Simulation summary

InGaZnO4 (amorphous, low density, 4.75 g/cm³), Zn atom (bonded to 4 O; 3.51 Å from the defect) at interstitial H (charge -1; as H on metal; nearest metals Ga at 1.6 Å, Zn at 2.4 Å, Ga at 3.3 Å, Zn at 3.4 Å and Zn at 3.5 Å) by LAK on r²SCAN geometries (remark: such values missed their lab check; a learned potential made the glass; usually not the lowest form at this charge) -> C_Q(⁶⁷Zn) -19.2 MHz